First-principles data

Calculations on an ordered monolayer of the aminosilane C16H37NSi (O-H* + R-SiMe2(NMe2) → O-SiMe2R* + HNMe2, R = dodecyl) on 4H-SiC(0001), with one OH on each top Si atom (3.05 molecules per nm², 1 per cell) with rev-vdW-DF2 (remark: not checked against measurements; on the hexagonally stacked one of this polytype's two terraces; the reference surface relaxed to a lower form) yield an average reaction energy per adsorbate (uncoated surface and gas as reference, negative = favourable) of -0.87 eV and an energy change per unit area on reaction of the gas with the uncoated surface (negative if energy is released) of -2.6 eV/nm².
With r2SCAN+rVV10 on rescaled r2SCAN geometries, we obtain for P bound to the Si vacancy in rhodium monosilicide (Pnma, #62) (P coordinated by 6 Rh and 2 Si) (remark: not checked against measurements; the lowest interstitial has a host atom off its site, which may take a high barrier to reach; in the undisturbed crystal it would dissolve less, bind to vacancies more strongly and perhaps move faster) a vacancy trapping energy of interstitial phosphorus neglecting zero-point energy (positive when trapping is favorable) of 5.55 eV and a trapping energy of interstitial phosphorus at the vacancy (positive if trapping is favourable, including r2SCAN zero-point energy) of 5.55 eV.
With LC-ωPBE-D3(BJ)/SMD//B3LYP-D4 with no outer waters and a literature proton hydration energy, we obtain for the reaction [Ca(C<sub>2</sub>H<sub>3</sub>O<sub>2</sub>)(H<sub>2</sub>O)<sub>6</sub>]⁺ ⇌ [Ca(C<sub>2</sub>H<sub>3</sub>O<sub>2</sub>)(OH)(H<sub>2</sub>O)<sub>4</sub>] + H<sub>2</sub>O + H⁺ in aqueous solution (ligand, in any protonation state: acetate) (remark: the same calculation in ωB97M-V/SMD missed its lab check; the method's mean absolute error on like measurements is 4.1 log units) an acid ionization constant (pK_a) at 25 °C of 17.2.
Calculations on a substitutional C impurity at the O site adjacent to a substitutional La impurity at the Zr site in monoclinic zirconium(IV) oxide (lowest-energy structure taken separately for each charge) with r2SCAN (remark: its two charges lie on unlike sites or axes; not checked against measurements) yield a (3+/0) transition level above the valence band of 2.24 eV, a pressure coefficient of the (+3/0) charge transition level with respect to the valence band edge of 20 meV/GPa and a pressure coefficient of E<sub>C</sub> − ε(+3/0) of -19 meV/GPa.
Calculations on an O atom (bonded to 1 In and 2 Ga; 3.02 Å from the defect) at an O vacancy holding one H (charge -1; as H on metal; the missing O was bonded to 3 Ga; nearest metals Ga at 2.0 Å, Ga at 2.0 Å, Ga at 2.6 Å, In at 3.2 Å and Ga at 3.3 Å) in amorphous In-Ga-O with In:Ga = 1:2 with r2SCAN (remark: not checked against measurements; a learned potential made the glass; metals trap two of the electrons, and in HSE06 such forms are almost never as stable as charge +1; without the cell's charged background, about 0.2 eV higher per unit of positive charge; with the core hole its sign may differ) yield a ΔE<sub>B</sub>(O 1s, initial state) with respect to the pristine-film O average of 0.23 eV and an initial-state ΔBE(O 1s) vs. the same atom without the defect of -0.19 eV.
With PBEsol, we obtain for the band of the wag of H bonded to Ru and Si (2 modes per cell) at the reacting site before the step SiH2Cl* → SiH2* + Cl* (earlier: SiH2Cl2 dissociates at its bond to Cl) on bare (0001)-oriented Ru (in-plane cell area of 1.0 nm²) (remark: such values missed their lab check in r2SCAN+rVV10; two H had left the Si atom beforehand, which the equation doesn't show) an intensity-weighted average harmonic wavenumber of 316 1/cm.
With r2SCAN, we obtain for an O atom (bonded to 1 In and 3 Zn; 2.70 Å from the defect) at an O vacancy (charge +2; the missing O was bonded to 2 In and 2 Zn; nearest metals Zn at 2.3 Å, Zn at 2.4 Å, In at 2.5 Å, In at 2.6 Å and Zn at 2.9 Å) in amorphous In-Zn-O with In:Zn = 1:3 (remark: not checked against measurements; a learned potential made the glass; without the cell's charged background, about 0.2 eV higher per unit of positive charge; with the core hole its sign may differ) a ΔE<sub>B</sub>(O 1s, initial state) with respect to the pristine-film O average of 0.45 eV and an initial-state ΔBE(O 1s) vs. the same atom without the defect of 0.53 eV.
Calculations on an O atom (in C3H9O5Si; bonded to 2 O) of the adsorbed product of the step O-SiMe(OMe)2* + O3 → O-Si(OMe)2(OOOMe)* (earlier: SiMe(OMe)3 binds at O-H and loses OMe as MeOH) on OH-terminated α-cristobalite SiO<sub>2</sub>(101) bearing 4.9 single Si–OH groups per square nanometer (θ = 0.61 nm⁻²) with PBEsol ΔSCF on r2SCAN+rVV10 geometries (remark: not checked against measurements; the product may have lower forms; less sure, as electrons probably drifted into a level that the hole pulls down) yield an O 1s XPS binding-energy shift relative to O bonded to 2 O in O<sub>3</sub> gas of -6.55 eV.
Calculations on wurtzite AlN alloyed with Be and Ti at 4.17% and 4.17% of the cation sites, respectively (fully relaxed, single Al<sub>44</sub>Be<sub>2</sub>Ti<sub>2</sub>N<sub>48</sub> SQS, single domain) with PBEsol (remark: not checked against measurements) yield an e33 of 1.65 C/m2, an e31 of -0.59 C/m2, an e15 of -0.29 C/m2 and an effective thin-film piezoelectric coefficient e<sub>31</sub>,f of -1.14 C/m2.
With r2SCAN with HSE06 band edges, we obtain for a substitutional Au impurity at the Al site in InAl<sub>3</sub>P<sub>4</sub> (P-43m, #215) (alloy with an ordered atomic arrangement) a zero-phonon line for electron capture in charge state 0 of 1.37 eV, a relaxation energy E<sub>rel</sub> (electron capture, initial charge 0) of 0.17 eV, a mean phonon energy of the q → q − 1 electron-capture transition with q = 0 of 34 meV, a lower bound on the HR factor for electron capture at charge 0 of 5.1, a classical barrier height E<sub>b</sub> for radiationless electron capture at defect charge 0 of 2.08 eV and an emission FWHM at 300 K for electron capture in charge state 0 of 0.24 eV.
With rev-vdW-DF2, we obtain for the reaction HCOOH* → HCOO* + H* on Mo(110) precovered with 1.8 CH2CHCHCH2 per nm² (1.12 nm² cell) (remark: not checked against measurements; the layer has a lower arrangement that the search missed) a reaction energy at infinite separation of the adsorbed species of -1.45 eV.
With r2SCAN+rVV10, we obtain for one He atom in glassy GeSe<sub>2</sub> (at the minimum-energy site of one simulation cell, centre 3.35 Å from the closest atom of the guest-free glass, closest contact He···Se = 3.37 Å) (remark: not checked against measurements; a learned potential made the glass) an E(host + dissolved gas) − E(host) − E(free gas) of -0.02 eV and a vibrational zero-point contribution to the solution energy E<sub>sol</sub> of 0.02 eV.
With HSE06, we obtain for N on O's site next to Sc on Hf's site in HfO2 (Pca21) (charge +1, spin 1/2, on the O site with 3 Hf at a mean 2.10 Å, about C1 symmetry, nucleus: Hf with 7 O at 2.05 to 2.41 Å, 3.22 Å from the atom with the most spin) (remark: the electron may be partly the host's own; the isotropic part lacks core polarization) an isotropic hyperfine coupling constant of ¹⁷⁷Hf of 18.8 MHz and a dipolar ¹⁷⁷Hf hyperfine coupling constant T (A∥ = a<sub>iso</sub> + 2T) of 1.92 MHz.
Calculations on gaseous VPhCl3 (name: trichloro(phenyl)vanadium) with binary-encounter-Bethe (BEB) theory on G0W0 levels//ωB97X-D3(BJ) (remark: not checked against measurements) yield a total electron-impact ionization cross section at 70 eV of 27.4 Å², a total electron-impact ionization cross section at 100 eV of 26.6 Å², a total electron-impact ionization cross section at 200 eV of 21.0 Å², a total electron-impact ionization cross section at 500 eV of 12.2 Å² and a total electron-impact ionization cross section at 1000 eV of 7.41 Å².
With HSE06, we obtain for a substitutional W impurity at the Hf site adjacent to a H interstitial in hafnium zirconate (Pc, #7) (polar orthorhombic phase, Hf and Zr in alternate (001) planes, charge +1, spin 1, about C1 symmetry, nucleus: W with 7 O at 2.03 to 2.21 Å and 1 H at 2.41 Å, part of the defect and with the most spin) a site spin magnetisation (Voronoi-cell integration) of 1.521 electrons, a l = 0 projected spin population in the atom's PAW sphere of 0.069 electrons, a p-orbital spin population in the atom's PAW sphere of 0.006 electrons, a d-orbital spin population in the atom's PAW sphere of 1.454 electrons and a f component of the site's PAW-sphere spin magnetisation of 0.001 electrons.
Calculations on the gas-phase protolysis Pt(CH3)(cod)F + HF → Pt(cod)F2 + CH4 (cod: 1,5-cyclooctadiene) with transition-state theory with Eckart tunneling on ωB97M-V//ωB97X-D3(BJ) (remark: this method missed its lab check on rates) yield a log10 of the per-collision reaction probability at 100 °C in the high-pressure limit of -21.6, a log10 of the per-collision reaction probability at 200 °C in the high-pressure limit of -18.0, a log10 of the per-collision reaction probability at 300 °C in the high-pressure limit of -15.7 and a log10 of the per-collision reaction probability at 400 °C in the high-pressure limit of -14.0.
With HSE06 on r2SCAN geometries, we obtain for an O atom (bonded to 2 Ga and 1 Zn; 2.50 Å from the defect) at an O vacancy (charge +2; the missing O was bonded to 3 Ga; nearest metals Ga at 2.3 Å, Ga at 2.3 Å, Ga at 2.9 Å, Ga at 3.0 Å and Zn at 3.3 Å) in amorphous Ga-Zn-O with Ga:Zn = 5:1 (remark: such values missed their lab check; a learned potential made the glass; includes a lasting rearrangement of the glass) a NQCC C_Q for ¹⁷O of 7.00 MHz.
Calculations on a single manganese atom substituted into the copper lattice 3.6 Å beneath the (100) face with r2SCAN+rVV10 on rescaled rev-vdW-DF2 geometries (remark: the same calculation in rev-vdW-DF2 missed its lab check on pure metals) yield a substitutional defect formation energy E<sub>f</sub> (μ_Mn from the isolated atom, μ_Cu from the elemental solid) of -3.35 eV and an impurity segregation energy, E(this site) − E(same site type 5.4 Å deep) of 0.01 eV.
With r2SCAN, we obtain for Cr migration by the vacancy mechanism in PtAl2 (Fm-3m) (on Al's site, paired with a vacancy of Al) (remark: this method missed its lab check) an activation energy for diffusion with a frozen-in vacancy concentration of 1.03 eV.
Calculations on layered hexagonal (held flat) Al0.67Sc0.33N with Y on 16.7% of the cation sites (clamped to the wurtzite phase's (0001) plane at 0% biaxial strain, one quasi-random Al24Sc16Y8N48 cell) with r2SCAN+rVV10 yield a cell volume per cation of 23.28 Å³, an axial ratio of 1.363 and a σ<sub>in</sub>-plane, mean (+ tensile, − compressive) of -16.1 GPa.
Calculations on a primary knock-on indium atom in indium monophosphide (F-43m, #216) (PKA bonded to 4 P, 144-atom supercell, 0 K, recoil along [0.27 -0.77 1], 48° from the direction to a bonded neighbor, impact parameter 1.0 Å relative to the In atom 4.0 Å ahead) with r2SCAN molecular dynamics yield a max. PKA displacement (E<sub>PKA</sub> = 6.91 eV) of 2.38 Å, a max. PKA displacement (E<sub>PKA</sub> = 8.29 eV) of 2.61 Å, a max. PKA displacement (E<sub>PKA</sub> = 9.95 eV) of 2.86 Å, a max. PKA displacement (E<sub>PKA</sub> = 11.9 eV) of 3.19 Å, a max. PKA displacement (E<sub>PKA</sub> = 14.3 eV) of 3.81 Å and a max. PKA displacement (E<sub>PKA</sub> = 15.7 eV) of 5.28 Å.
With rev-vdW-DF2, we obtain for an ordered monolayer of the carboxylic acid C9H18O2 (R-COOH → RCOO* + ½ H2, R = octyl) on Ni(111) (clean surface) (3.85 molecules/nm², 1 per cell) (remark: this kind of calculation missed its lab check; such changes were mostly too negative) a work function shift ΔΦ on coating of -1.39 eV.
Calculations on the reaction SiHCl3* → SiHCl2* + Cl* on Si-terminated TaSi2(10-12) precovered with 6.5 I per nm² (1.53 nm² cell) with harmonic transition-state theory on optB88-vdW//rev-vdW-DF2 (remark: the same calculation in rev-vdW-DF2 missed its lab check on clean surfaces' barriers; the surface itself rearranges; an adsorbed state may be short-lived; the layer rearranges into a higher form than its reference, and a lower one may exist; the search may have missed a lower arrangement of the layer) yield a log10(k<sub>f</sub>/s⁻¹) at 200 °C of -19.6, a log10(k<sub>f</sub>/s⁻¹) at 300 °C of -14.1 and a log10(k<sub>f</sub>/s⁻¹) at 400 °C of -10.3.
Calculations on an O atom (bonded to 2 Ga and 1 Zn; 3.02 Å from the defect) at an O vacancy holding one H (charge -1; as H on metal; the missing O was bonded to 3 Ga and 1 Zn; nearest metals Ga at 1.5 Å, Ga at 1.8 Å, Zn at 2.2 Å, Ga at 2.4 Å and Zn at 3.4 Å) in amorphous oxide with a metal composition of In:Ga:Zn = 1:4:1 with LAK on r2SCAN geometries (remark: such values missed their lab check; a learned potential made the glass; it may ionize in a larger cell; metals trap two of the electrons, and in HSE06 such forms are almost never as stable as charge +1) yield a NQCC C_Q for ¹⁷O of 6.37 MHz.